Relaxed structures from a DFT study of P on Sb's site at the Sb core of the 90° Shockley partial in GaSb (F-43m)

They can include metastable forms and reference structures, such as a clean host or a free molecule. Learned potentials proposed many of the starting structures, and made any amorphous part.

The defect in the dipole's cell (Ga288PSb287), relaxed in r2SCAN:
576
Lattice="21.2393 -21.3152 0.0118 23.7565 21.3152 -0.032 0 0 17.3492" pbc="T T T"
Sb 22.121 -18.206 0.014
Ga 24.597 -17.307 0.012
Sb 16.976 -14.636 0.011
Sb 24.492 -14.649 0.008
Ga 19.486 -13.748 0.013
Ga 26.96 -13.712 0.001
Sb 11.882 -11.098 0.02
Sb 19.446 -11.086 0.01
Sb 26.929 -11.068 -0.002
Ga 21.956 -10.205 0.006
Sb 21.986 -7.545 0.006
Ga 24.494 -6.655 0.001
Ga 31.943 -6.663 0.012
Ga 9.303 -6.622 0.018
Ga 16.984 -6.646 0
Sb 39.202 -4.101 -0.012
Sb 9.211 -3.957 0.019
Sb 24.612 -3.994 0
Sb 32.018 -4 0.01
Ga 4.146 -3.104 0.018
Ga 19.658 -3.106 0
Ga 27.122 -3.096 -0.008
Sb 20.014 -0.459 0
Ga 1.221 0.45 0.036
Sb 22.854 3.105 -0.005
Sb 38.362 3.067 0.005
Sb 15.516 3.235 -0.002
Ga 25.378 4.011 -0.006
Ga 40.854 4.022 -0.01
Ga 17.994 4.057 -0.001
Sb 33.098 6.598 0.026
Sb 18.064 6.69 0.004
Sb 25.499 6.668 -0.004
Ga 28.021 7.546 0
Ga 35.626 7.521 -0.006
Ga 20.549 7.566 -0.004
Sb 20.572 10.213 0.002
Sb 28.062 10.21 -0.002
Ga 15.606 11.049 0.025
Ga 23.059 11.108 -0.008
Ga 30.581 11.092 0.013
Sb 23.021 13.764 -0.01
Sb 30.555 13.763 -0.004
Ga 18.051 14.575 -0.01
Ga 25.513 14.655 -0.011
Sb 25.406 17.313 -0.018
Ga 20.397 18.179 -0.009
Sb 3.765 -0.449 0.1
Ga 8.597 0.429 0.078
Ga 33.08 3.906 0.075
Sb 15.58 13.687 0.069
Ga 34.497 -3.057 0.231
Ga 14.95 0.675 0.34
P 35.046 -0.722 0.694
Ga 12.659 0.662 1.339
Sb 37.464 -0.647 1.864
Sb 13.229 -3.86 2.003
Sb 11.878 3.154 2.022
Sb 30.627 -11.096 2.142
Ga 13.175 -6.55 2.095
Ga 15.859 -3.045 2.142
Sb 31.162 -0.519 2.079
Sb 23.735 -0.443 2.15
Ga 26.286 0.46 2.09
Ga 42.502 0.475 2.143
Sb 26.638 3.107 2.149
Ga 7.03 4.055 2.121
Ga 14.287 4.148 2.132
Ga 9.417 7.591 2.094
Ga 24.119 18.194 2.15
Sb 18.39 -18.19 2.18
Ga 20.88 -17.292 2.184
Sb 20.754 -14.64 2.177
Sb 28.19 -14.621 2.152
Ga 15.659 -13.795 2.18
Ga 23.248 -13.754 2.173
Sb 15.653 -11.107 2.172
Sb 23.204 -11.099 2.17
Ga 33.125 -10.284 2.156
Ga 10.623 -10.165 2.194
Ga 18.177 -10.207 2.181
Ga 25.694 -10.202 2.17
Sb 33.11 -7.656 2.161
Sb 25.719 -7.551 2.167
Sb 10.635 -7.467 2.181
Sb 18.214 -7.534 2.187
Ga 20.743 -6.657 2.177
Ga 28.214 -6.672 2.158
Sb 5.454 -3.97 2.197
Sb 20.868 -3.993 2.183
Sb 28.309 -4.019 2.157
Ga 30.804 -3.165 2.175
Ga 37.974 -3.244 2.155
Ga 23.396 -3.092 2.167
Ga 7.962 -3.022 2.232
Sb 16.415 -0.429 2.243
Ga 18.907 0.448 2.202
Sb 4.594 3.101 2.17
Sb 19.148 3.104 2.171
Ga 36.939 3.862 2.156
Ga 21.644 4.002 2.168
Ga 29.209 3.966 2.154
Sb 29.296 6.64 2.16
Sb 36.887 6.569 2.153
Sb 21.761 6.658 2.166
Sb 14.351 6.758 2.168
Ga 31.843 7.496 2.207
Ga 16.845 7.564 2.174
Ga 24.26 7.562 2.165
Sb 16.851 10.197 2.189
Sb 24.302 10.222 2.165
Sb 31.87 10.193 2.18
Ga 19.328 11.089 2.171
Ga 26.808 11.114 2.165
Sb 19.287 13.735 2.173
Sb 26.786 13.777 2.161
Ga 21.761 14.634 2.161
Ga 29.295 14.679 2.168
Sb 21.651 17.287 2.153
Sb 23.765 20.852 2.161
Ga 35.575 -6.792 2.262
Ga 5.077 0.456 2.251
Sb 34.321 2.943 2.256
Sb 35.537 -4.155 2.37
Sb 7.67 -0.359 2.415
Ga 33.682 0.322 2.386
Sb 12.668 -0.379 3.872
Ga 12.08 -2.975 4.226
Sb 41.199 -0.464 4.232
Ga 29.929 0.438 4.207
Ga 38.604 0.442 4.176
Ga 10.672 4.107 4.22
Sb 10.655 6.737 4.248
Sb 16.969 -14.654 4.343
Sb 24.482 -14.655 4.343
Ga 19.482 -13.763 4.344
Ga 26.96 -13.766 4.336
Sb 19.449 -11.101 4.342
Sb 26.908 -11.121 4.334
Ga 29.39 -10.251 4.319
Ga 14.394 -10.161 4.33
Ga 21.958 -10.215 4.339
Sb 21.994 -7.555 4.337
Sb 29.383 -7.619 4.328
Sb 14.411 -7.466 4.303
Ga 31.882 -6.847 4.333
Ga 24.497 -6.655 4.333
Sb 31.89 -4.232 4.326
Sb 24.619 -3.998 4.328
Sb 39.201 -4.049 4.35
Ga 19.624 -3.083 4.348
Ga 27.125 -3.103 4.321
Sb 27.426 -0.452 4.283
Ga 1.241 0.459 4.33
Sb 15.436 3.101 4.276
Sb 22.87 3.106 4.332
Sb 30.446 3.056 4.344
Sb 38.311 3.091 4.314
Sb 8.204 3.227 4.324
Ga 17.921 3.987 4.333
Ga 25.397 4.006 4.321
Ga 40.838 4 4.307
Sb 18.033 6.641 4.341
Sb 25.515 6.671 4.326
Ga 20.522 7.533 4.333
Ga 35.629 7.5 4.333
Ga 13.127 7.604 4.333
Ga 28.039 7.559 4.325
Sb 13.117 10.228 4.338
Sb 20.557 10.186 4.334
Sb 28.088 10.232 4.327
Ga 23.043 11.093 4.334
Ga 30.613 11.138 4.338
Sb 23.008 13.749 4.331
Sb 30.621 13.828 4.329
Ga 18.043 14.614 4.34
Ga 25.499 14.64 4.327
Sb 25.383 17.296 4.32
Ga 20.402 18.206 4.309
Sb 22.128 -18.203 4.352
Ga 24.604 -17.304 4.352
Sb 11.883 -11.113 4.354
Ga 16.959 -6.607 4.353
Ga 9.388 -6.501 4.358
Sb 17.049 -3.934 4.363
Sb 9.412 -3.79 4.36
Ga 4.112 -3.119 4.353
Sb 3.75 -0.46 4.354
Sb 19.995 -0.436 4.423
Ga 15.154 0.429 4.391
Ga 22.547 0.455 4.357
Ga 33.079 3.838 4.439
Sb 33.104 6.551 4.39
Ga 15.614 11.049 4.361
Sb 15.592 13.68 4.397
Ga 34.298 -3.285 4.556
Ga 8.785 0.659 4.69
Sb 33.85 -0.686 4.978
Ga 11.069 0.649 5.695
Sb 31.208 -0.664 6.234
Sb 37.67 -0.504 6.438
Ga 42.47 0.455 6.419
Sb 11.817 3.14 6.369
Ga 9.428 7.574 6.439
Sb 18.357 -18.204 6.514
Ga 20.856 -17.309 6.518
Sb 20.739 -14.652 6.518
Sb 28.188 -14.614 6.521
Ga 23.237 -13.768 6.515
Ga 15.704 -13.745 6.511
Sb 15.676 -11.074 6.494
Sb 23.192 -11.111 6.512
Sb 30.631 -11.105 6.485
Ga 33.116 -10.251 6.521
Ga 10.624 -10.173 6.522
Ga 18.198 -10.197 6.508
Ga 25.682 -10.218 6.501
Sb 25.702 -7.567 6.504
Sb 33.108 -7.625 6.53
Sb 10.634 -7.476 6.523
Sb 18.233 -7.534 6.502
Ga 20.758 -6.656 6.504
Ga 28.196 -6.704 6.498
Ga 13.17 -6.555 6.493
Sb 28.267 -4.059 6.498
Sb 5.427 -4.007 6.512
Sb 20.886 -3.998 6.499
Sb 13.217 -3.862 6.482
Ga 30.759 -3.259 6.471
Ga 37.959 -3.167 6.513
Ga 7.921 -3.051 6.508
Ga 23.414 -3.097 6.498
Sb 23.775 -0.451 6.507
Ga 26.292 0.473 6.477
Sb 4.594 3.113 6.511
Sb 19.124 3.096 6.507
Sb 26.627 3.119 6.497
Ga 14.303 4.006 6.46
Ga 21.636 3.989 6.496
Ga 29.18 3.996 6.488
Ga 37.034 3.981 6.525
Ga 7.041 4.066 6.521
Sb 21.756 6.65 6.501
Sb 14.328 6.656 6.482
Sb 29.286 6.661 6.5
Sb 36.951 6.651 6.501
Ga 16.812 7.534 6.507
Ga 24.259 7.546 6.495
Ga 31.829 7.518 6.528
Sb 16.836 10.177 6.528
Sb 24.299 10.207 6.499
Sb 31.865 10.206 6.509
Ga 19.319 11.066 6.499
Ga 26.805 11.094 6.497
Sb 19.289 13.713 6.494
Sb 26.773 13.756 6.494
Ga 21.755 14.645 6.495
Ga 29.28 14.648 6.493
Sb 21.645 17.304 6.487
Ga 24.12 18.207 6.486
Sb 23.785 20.867 6.46
Ga 35.595 -6.801 6.585
Ga 15.812 -3.004 6.555
Sb 7.33 -0.435 6.614
Ga 4.849 0.451 6.56
Ga 18.678 0.454 6.581
Sb 34.519 3.043 6.637
Sb 35.566 -4.174 6.662
Sb 16.074 -0.345 6.738
Ga 35.234 0.469 6.924
Sb 11.067 -0.413 8.205
Ga 30.173 0.443 8.532
Sb 14.447 -7.516 8.639
Ga 11.71 -3.006 8.553
Sb 27.577 -0.457 8.588
Sb 41.38 -0.468 8.633
Ga 38.901 0.441 8.56
Ga 22.536 0.457 8.648
Sb 30.481 3.087 8.634
Ga 10.685 4.087 8.557
Sb 10.647 6.713 8.607
Ga 13.131 7.556 8.648
Sb 22.115 -18.208 8.689
Ga 24.593 -17.311 8.687
Sb 24.487 -14.654 8.683
Sb 16.974 -14.637 8.686
Ga 19.485 -13.749 8.689
Ga 26.954 -13.72 8.676
Sb 11.883 -11.099 8.695
Sb 19.446 -11.087 8.684
Sb 26.92 -11.078 8.673
Ga 14.407 -10.195 8.668
Ga 21.956 -10.205 8.68
Ga 29.412 -10.209 8.653
Sb 29.427 -7.564 8.668
Sb 21.988 -7.545 8.681
Ga 24.496 -6.654 8.675
Ga 31.918 -6.701 8.691
Ga 9.303 -6.625 8.692
Ga 16.986 -6.645 8.674
Sb 31.966 -4.051 8.689
Sb 39.203 -4.101 8.657
Sb 9.211 -3.959 8.694
Sb 17.108 -3.984 8.668
Sb 24.619 -3.993 8.673
Ga 4.142 -3.104 8.692
Ga 19.66 -3.105 8.672
Ga 27.131 -3.096 8.665
Sb 20.019 -0.458 8.671
Ga 1.211 0.447 8.713
Sb 8.267 3.107 8.659
Sb 22.858 3.105 8.668
Sb 38.348 3.066 8.681
Sb 15.516 3.237 8.672
Ga 33.079 3.902 8.748
Ga 25.384 4.009 8.665
Ga 40.844 4.018 8.667
Ga 17.993 4.063 8.674
Sb 33.103 6.594 8.699
Sb 18.061 6.697 8.678
Sb 25.502 6.666 8.669
Ga 28.026 7.542 8.672
Ga 35.631 7.52 8.669
Ga 20.547 7.569 8.669
Sb 13.123 10.183 8.657
Sb 20.569 10.216 8.673
Sb 28.064 10.206 8.672
Ga 15.606 11.049 8.702
Ga 23.056 11.11 8.666
Ga 30.586 11.081 8.684
Sb 15.579 13.685 8.748
Sb 23.017 13.767 8.664
Sb 30.557 13.756 8.67
Ga 18.05 14.574 8.661
Ga 25.51 14.657 8.663
Sb 25.401 17.314 8.656
Ga 20.397 18.182 8.662
Sb 3.758 -0.449 8.774
Ga 8.594 0.428 8.754
Ga 34.464 -3.263 8.876
Ga 14.949 0.676 9.014
Sb 34.976 -0.684 9.367
Ga 12.659 0.662 10.013
Sb 37.612 -0.658 10.592
Sb 13.229 -3.861 10.677
Sb 11.878 3.155 10.697
Sb 28.189 -14.623 10.827
Ga 23.245 -13.757 10.849
Sb 15.653 -11.107 10.847
Sb 23.202 -11.101 10.845
Sb 30.626 -11.099 10.818
Ga 33.125 -10.285 10.833
Ga 25.692 -10.203 10.846
Sb 33.113 -7.659 10.84
Sb 25.717 -7.551 10.843
Ga 28.211 -6.673 10.835
Ga 13.175 -6.551 10.769
Sb 28.307 -4.017 10.837
Ga 37.996 -3.272 10.844
Ga 23.398 -3.093 10.838
Ga 15.86 -3.044 10.815
Sb 31.123 -0.501 10.802
Sb 23.736 -0.443 10.818
Ga 26.288 0.459 10.756
Ga 42.494 0.471 10.829
Sb 4.593 3.099 10.845
Sb 19.148 3.106 10.843
Sb 26.64 3.105 10.823
Ga 36.934 3.859 10.847
Ga 21.646 4.003 10.839
Ga 29.212 3.964 10.832
Ga 7.029 4.053 10.796
Ga 14.287 4.149 10.807
Sb 29.298 6.638 10.835
Sb 36.886 6.568 10.833
Sb 21.761 6.659 10.838
Sb 14.351 6.759 10.843
Ga 9.416 7.589 10.77
Ga 24.26 7.562 10.837
Sb 24.301 10.221 10.838
Ga 19.327 11.088 10.845
Ga 26.808 11.113 10.837
Sb 19.286 13.733 10.845
Sb 26.784 13.777 10.834
Ga 21.759 14.637 10.837
Ga 29.294 14.677 10.84
Sb 21.647 17.289 10.829
Ga 24.115 18.194 10.825
Sb 23.758 20.851 10.842
Sb 18.382 -18.192 10.858
Ga 20.874 -17.295 10.86
Sb 20.751 -14.642 10.853
Ga 15.658 -13.796 10.856
Ga 10.624 -10.168 10.869
Ga 18.177 -10.207 10.856
Sb 10.635 -7.469 10.855
Sb 18.214 -7.534 10.861
Ga 20.743 -6.657 10.851
Sb 5.451 -3.972 10.87
Sb 20.87 -3.993 10.856
Ga 30.803 -3.158 10.865
Ga 7.959 -3.023 10.906
Sb 16.415 -0.429 10.915
Ga 18.909 0.449 10.871
Ga 5.071 0.454 10.927
Ga 31.847 7.486 10.887
Ga 16.843 7.569 10.852
Sb 16.849 10.203 10.87
Sb 31.872 10.186 10.857
Ga 35.585 -6.809 10.958
Sb 34.294 3.004 10.978
Sb 35.553 -4.179 11.069
Sb 7.665 -0.36 11.09
Ga 33.57 0.438 11.317
Sb 12.67 -0.379 12.545
Ga 12.08 -2.975 12.9
Sb 41.194 -0.465 12.933
Ga 29.866 0.449 12.904
Ga 38.608 0.448 12.889
Sb 15.437 3.101 12.95
Ga 10.672 4.108 12.895
Sb 10.655 6.737 12.924
Sb 22.127 -18.204 13.026
Ga 24.603 -17.305 13.026
Sb 16.968 -14.654 13.02
Sb 24.482 -14.656 13.018
Ga 19.481 -13.763 13.02
Ga 26.96 -13.767 13.011
Sb 11.882 -11.113 13.031
Sb 19.448 -11.102 13.017
Sb 26.908 -11.122 13.009
Ga 29.389 -10.251 12.993
Ga 14.394 -10.162 13.005
Ga 21.957 -10.216 13.014
Sb 21.991 -7.557 13.013
Sb 29.382 -7.62 13.003
Sb 14.411 -7.467 12.978
Ga 31.881 -6.846 13.008
Ga 24.493 -6.657 13.01
Ga 16.958 -6.608 13.027
Ga 9.388 -6.501 13.032
Sb 31.884 -4.231 13.011
Sb 39.214 -4.074 13.035
Sb 24.611 -4.001 13.004
Sb 17.048 -3.935 13.036
Sb 9.412 -3.789 13.034
Ga 4.11 -3.119 13.028
Ga 19.624 -3.083 13.02
Ga 27.116 -3.108 13.001
Sb 3.745 -0.46 13.031
Sb 27.382 -0.454 12.97
Ga 1.234 0.457 13.012
Ga 22.545 0.455 13.027
Sb 22.869 3.106 13.004
Sb 30.435 3.059 13.032
Sb 38.31 3.094 13.003
Sb 8.205 3.227 12.998
Ga 17.922 3.986 13.007
Ga 25.396 4.006 12.994
Ga 40.837 4.001 12.988
Sb 18.034 6.64 13.015
Sb 25.515 6.67 12.999
Ga 20.523 7.533 13.006
Ga 35.627 7.5 13.014
Ga 13.127 7.603 13.01
Ga 28.039 7.559 12.999
Sb 13.117 10.227 13.015
Sb 20.558 10.185 13.008
Sb 28.088 10.233 13.001
Ga 15.613 11.05 13.05
Ga 23.043 11.092 13.008
Ga 30.612 11.139 13.011
Sb 23.008 13.749 13.005
Sb 30.62 13.829 13.002
Ga 18.049 14.596 13.023
Ga 25.498 14.64 13.001
Sb 25.381 17.296 12.996
Ga 20.403 18.202 12.992
Sb 19.994 -0.437 13.093
Ga 15.156 0.429 13.064
Sb 33.098 6.564 13.094
Sb 15.592 13.681 13.1
Ga 34.288 -3.275 13.241
Ga 33.068 3.856 13.173
Ga 8.786 0.659 13.363
Sb 33.805 -0.689 13.805
Ga 11.07 0.649 14.367
Sb 31.132 -0.67 14.926
Sb 11.818 3.139 15.043
Sb 37.636 -0.522 15.132
Ga 42.46 0.449 15.111
Ga 14.303 4.004 15.135
Ga 9.429 7.577 15.114
Sb 23.778 20.867 15.148
Sb 18.361 -18.207 15.19
Ga 20.858 -17.31 15.193
Sb 20.74 -14.653 15.193
Sb 28.19 -14.612 15.195
Ga 15.696 -13.754 15.187
Ga 23.237 -13.768 15.189
Sb 15.671 -11.08 15.17
Sb 23.191 -11.112 15.187
Sb 30.634 -11.099 15.16
Ga 10.623 -10.17 15.197
Ga 18.194 -10.201 15.183
Ga 25.681 -10.22 15.176
Ga 33.12 -10.246 15.196
Sb 25.699 -7.571 15.18
Sb 33.112 -7.618 15.205
Sb 10.634 -7.473 15.197
Sb 18.23 -7.537 15.177
Ga 20.754 -6.658 15.179
Ga 28.192 -6.71 15.175
Ga 13.17 -6.554 15.168
Sb 28.254 -4.068 15.178
Sb 5.428 -4.006 15.185
Sb 20.88 -4 15.174
Sb 13.217 -3.862 15.156
Ga 30.742 -3.27 15.159
Ga 37.969 -3.176 15.187
Ga 7.922 -3.05 15.182
Ga 23.407 -3.1 15.175
Ga 15.813 -3.005 15.229
Sb 23.754 -0.452 15.186
Ga 4.852 0.451 15.233
Ga 26.261 0.478 15.164
Sb 4.596 3.114 15.185
Sb 19.125 3.094 15.18
Sb 26.618 3.121 15.175
Ga 21.636 3.988 15.17
Ga 29.17 4.002 15.172
Ga 37.02 3.962 15.212
Ga 7.042 4.068 15.195
Sb 21.756 6.649 15.175
Sb 36.94 6.637 15.179
Sb 14.328 6.654 15.157
Sb 29.281 6.666 15.179
Ga 16.814 7.527 15.183
Ga 24.259 7.546 15.169
Ga 31.819 7.537 15.217
Sb 16.84 10.17 15.208
Sb 24.299 10.206 15.172
Sb 31.861 10.219 15.189
Ga 19.323 11.06 15.178
Ga 26.805 11.094 15.171
Sb 19.295 13.706 15.177
Sb 26.774 13.756 15.167
Ga 21.758 14.643 15.172
Ga 29.28 14.649 15.166
Sb 21.649 17.302 15.166
Ga 24.121 18.206 15.165
Ga 35.586 -6.761 15.278
Sb 7.332 -0.435 15.288
Ga 18.679 0.452 15.254
Sb 35.554 -4.118 15.374
Sb 16.075 -0.345 15.412
Sb 34.524 2.971 15.364
Ga 35.207 0.364 15.83
Sb 11.069 -0.412 16.878
Ga 11.711 -3.005 17.227
Ga 30.138 0.443 17.209
Ga 38.86 0.436 17.24
Ga 10.686 4.087 17.231
Ga 14.406 -10.195 17.343
Ga 29.423 -10.191 17.327
Sb 14.446 -7.517 17.314
Sb 29.447 -7.541 17.341
Sb 17.106 -3.984 17.343
Sb 27.552 -0.455 17.267
Sb 41.35 -0.473 17.324
Ga 22.528 0.458 17.331
Sb 8.268 3.107 17.333
Sb 30.477 3.087 17.31
Sb 10.647 6.714 17.281
Ga 13.132 7.555 17.322
Sb 13.124 10.183 17.331
